Calculated properties

Compound & Space group & Case & Functional & Remark & Result & experiment \\
\hline
monoclinic NaKH$_2$SeS & Pm, no. 6 & - & mBJ & - & m$_e$* 0.75 m₀ & - \\
TiAlO3 & R-3 & Zr substituting for Ti, 1 in 8 & PBE & - & substitutional energy -0.26 eV & - \\
hexagonal MoSSe & P$\bar{6}$m2, no. 187 & Mo$_{S}$[0] center, +2% biaxial strain in the (0001) plane, 24-atom supercell & rSCAN & - & total magnetic moment per cell 2 μ_B; largest on-site spin moment 2.046 μ_B & - \\
monoclinic HfGeZrTiO$_8$ & C2, no. 5 & v$_{O}$[0] center (next to 1 Ge), periodic cell with 24 atoms & PBE0 & - & calculated maximum gap around the Fermi energy 3.924 eV; calculated gap between the highest occupied and lowest unoccupied levels 3.924 eV & - \\
trigonal Zn$_2$CdMg$_3$O$_6$ & P3m1, no. 156 & - & MACE-MPA-0 (machine-learned potential) & - & Voigt–Reuss–Hill shear modulus 37.24 GPa; modulus of elasticity (Hill average) 100.6 GPa; c$_{11}$ 164.3 GPa; c$_{12}$ 89.03 GPa; c$_{13}$ 81.32 GPa; c$_{33}$ 175.3 GPa & - \\
zinc-blende cadmium telluride & - & v$_{Te}$[0] center, periodic cell with 32 atoms & PBE & - & calculated maximum gap around the Fermi energy 1.322 eV; calculated gap between the highest occupied and lowest unoccupied levels 1.322 eV & undoped CdTe (F-43m): band gap = 1.45 eV (bulk) \\
Mg6CuSb & Amm2 & neutral Cu-on-Sb antisite, 32-atom cell & PBEsol & - & average DOS within approximately ±0.4 eV of the Fermi level 0.370 states/eV per atom & - \\
trigonal ordered GaTe$_{0.25}$Se$_{0.5}$S$_{0.25}$ & P3m1, no. 156 & Sb$_{Se}$ center (site 1 of 2), 1-in-8 replacement & PBEsol+D3(BJ) & doubtful: it includes the strain energy of another functional's geometry & substitutional energy 1.86 eV & - \\
monoclinic PdPtTe$_4$ & P2$_1$/c, no. 14 & - & PBEsol & - & mean atomic volume 23.8 Å³/atom & - \\
zinc-blende aluminum antimonide & - & (110) face, 15.4 Å thick film & r²SCAN & - & electron affinity (EA) 4.24 eV & electron affinity = 3.6 eV (single crystal, (110) face, 300 K) \\
Ru4AlGe3 & Im-3m & - & PET-OMAD-S (machine-learned potential) & - & Voigt–Reuss–Hill shear modulus 92.06 GPa; modulus of elasticity (Hill average) 241.6 GPa; max. Γ phonon freq. (computed cell) 315.4 cm⁻¹; alloy formation enthalpy from the Pm$\bar{3}$m parent compounds RuGe and RuAl -42.33 meV/atom; Voigt-Reuss-Hill Poisson ratio ν$_{VRH}$ 0.312; polycrystalline longitudinal elastic wave velocity v$_l$ 5.769 km s⁻¹ & - \\
monoclinic sodium hydroxide & - & (010) face, 8.4 Å thick film & r²SCAN & - & electron affinity (EA) 1.13 eV & - \\
trigonal ordered GaSe$_{0.75}$S$_{0.25}$ & P3m1, no. 156 & v$_{Ga}$[0] center (site 1 of 4), periodic cell with 32 atoms & PBE+D3(BJ) & doubtful & total magnetic moment per cell 0.329 μ_B; largest on-site spin moment 0.028 μ_B & - \\
tetragonal Sn$_4$RuLi & I4/mcm, no. 140 & - & LAK & - & average DOS within approximately ±0.4 eV of the Fermi level 0.323 states/eV per atom & - \\
hexagonal FeNi & P$\bar{6}$m2, no. 187 & (11$\bar{2}$0) face, 6.2 Å thick film & r2SCAN+rVV10 & doubtful: it includes the strain energy of another functional's geometry & surface energy 2.49 J/m^2 & - \\
NbP & P-6m2 & neutral P vacancy, 36-atom cell & PBEsol & - & average DOS within approximately ±0.4 eV of the Fermi level 0.358 states/eV per atom & - \\